Zr3S2Se4 (P3m1) by revTPSS → hole effective mass (harmonic mean over directions) 0.270 m₀
Ba3Au2Cd2As4 (P-3m1) by HSE06 → formation energy -0.92 eV/atom
CrTiCN (R3m), at 7.5 GPa by r²SCAN+rVV10 → magnetization M 0.61 Bohr magnetons per atom
SnPb4S4Se (R-3m), biaxially strained by +2% in the (0001) plane by GAM → min. optical phonon freq. at Γ (imag. as negative) -92.74 cm-1
Ir2YLaB2N2 (P4mm) by revTPSS → formation energy -1.14 eV/atom
Zn3CdS3Se (R3m) by AM05 → volume 21.5 Å3/atom
AlGa2PN2 (Imm2) by HSE06 (remark: doubtful: it includes the strain energy of another functional's geometry) → formation energy -0.50 eV/atom
Zn2Mg2STe2Se (Pm) by PBEsol → longitudinal sound speed in the polycrystalline material 4.153 km s⁻¹, polycrystalline transverse sound velocity 2.077 km s⁻¹, elastic Debye temperature θD 233.5 K